optB88-vdW//r2SCAN+rVV10 run on clean (110) facet of W, HfCl4 adsorbed on a full inhibitor layer of ethanethiol (bound by EtSH → C2H5S* + ½ H2; 6.1 per nm²), in-plane cell area 1.48 nm² (remark: not checked against measurements) finished: molecular adsorption energy (negative if bound) = -0.40 eV
PBE0-D3(BJ)/SMD//B3LYP-D4 with no outer waters and a literature proton hydration energy run on aqueous half-reaction [Ce(SO4)2(H2O)5] + H2O + e⁻ ⇌ [Ce(SO4)2(H2O)6]⁻, ligand, in any protonation state: sulfate (remark: the same calculation in ωB97M-V/SMD missed its lab check; the method's mean absolute error on like measurements is 0.38 V) finished: E° vs SHE = 1.62 V
r2SCAN-D4//ωB97X-D3(BJ) run on the gas-phase dissociation HfH3Cl → HfH3 + Cl (remark: not checked against measurements) finished: bond dissociation energy D_0 = 5.61 eV
rev-vdW-DF2//r2SCAN+rVV10 run on amorphous Al2O3 with 7.2 OH/nm², MoO2Cl2 adsorbed on a full inhibitor layer of benzotriazole (bound by benzotriazole + OH* → C6H4N3* + H2O; 3.6 per nm²), less one molecule per cell,, in-plane cell area 1.11 nm² (remark: not checked against measurements; includes a rearrangement of the surface; one patch of a glass that a learned potential made; the slab has a lower form) finished: molecular adsorption energy (negative if bound) = -1.19 eV
transition-state theory on r2SCAN+rVV10 run on Si28B6P4O75 glass (a borophosphosilicate with Si, B and P in the atomic proportions 14:3:2), reaction Si-O + NH3 → Si-NH2 + H-O of one molecule with one Si-O bond, for one representative 1.64 Å Si–O bond, attacked Si coordinated by 4 O, leaving O by 2 Si, Si–O–Si angle 128° (remark: not checked against measurements; the glass is a bond-switching model; other bonds change too; includes the molecule's move from another atom, where it may react more easily; rough, as the saddle's unstable mode wasn't resolved; no tunnelling or back reaction) finished: log₁₀ A (pre-exponential factor A in s⁻¹, with zero-point correction, 25 °C) = 15.0, log10 of the first-order rate constant in s⁻¹ at 400 °C for a molecule adjacent to the bond = -6.1, log₁₀ A (pre-exponential factor A in s⁻¹, with zero-point correction, 400 °C) = 13.8, log10 of the first-order rate constant in s⁻¹ at 900 °C for a molecule adjacent to the bond = 2.0, log₁₀ A (pre-exponential factor A in s⁻¹, with zero-point correction, 900 °C) = 13.4
r2SCAN run on amorphous In-Ga-Zn oxide (In:Ga:Zn = 2:1:1), O atom (bonded to 2 In and 1 Zn; 3.04 Å from the defect) at an O vacancy holding two H (charge +2; as one H on metal and a hydroxyl; the missing O was bonded to 2 Ga and 1 Zn; nearest metals Ga at 1.8 Å, Ga at 1.9 Å, Zn at 2.1 Å, Ga at 2.5 Å and Ga at 3.7 Å) (remark: not checked against measurements; a learned potential made the glass; without the cell's charged background, about 0.2 eV higher per unit of positive charge; with the core hole its sign may differ) finished: initial-state O 1s core-level binding energy shift relative to the O average in the defect-free film = -0.07 eV, initial-state O 1s core-level binding energy shift relative to the same atom in the defect-free structure = 0.37 eV
binary-encounter-Bethe (BEB) theory on Hartree-Fock orbitals with an ωB97M-V threshold run on gaseous MeCH=NH, name: ethanimine (remark: not checked against measurements) finished: total electron-impact ionization cross section at 12 eV = 0.215 Å², total electron-impact ionization cross section at 15 eV = 0.793 Å², total electron-impact ionization cross section at 20 eV = 2.23 Å², total electron-impact ionization cross section at 30 eV = 4.56 Å², total electron-impact ionization cross section at 50 eV = 6.63 Å², total electron-impact ionization cross section at 70 eV = 7.14 Å²
r2SCAN+rVV10 run on P21/c-phase Hf0.5Zr0.5O2 with 12.5% of cation sites Al, 6.25% of cation sites Ti and 3.12% of O sites vacant to compensate charge, stress-free, Hf13Zr13Al4Ti2O62 SQS supercell, one configuration (remark: not checked against measurements) finished: polycrystalline bulk modulus in the Hill approximation = 201 GPa, shear modulus (Voigt–Reuss–Hill average) = 89 GPa